{"formula": "Ag3B5O9", "sg": "P212121", "case": "temperature: 450", "xc": "r2SCAN meta-GGA", "lattice thermal conductivity in its best direction at 450 K by the Boltzmann equation in r2SCAN [W/(m K)]": 1.48, "mean lattice thermal conductivity with one isotope of each element at 450 K by the Boltzmann equation in r2SCAN [W/(m K)]": 1.24, "share of the heat-carrying phonons' scattering that is by four-phonon collisions at 450 K by the Boltzmann equation in r2SCAN [%]": 13.8, "free path beyond which half of the heat is carried at 450 K by the Boltzmann equation in r2SCAN [nm]": 0.7, "lattice thermal conductivity along a at 450 K by the Boltzmann equation in r2SCAN [W/(m K)]": 1.48, "lattice thermal conductivity along b at 450 K by the Boltzmann equation in r2SCAN [W/(m K)]": 0.84}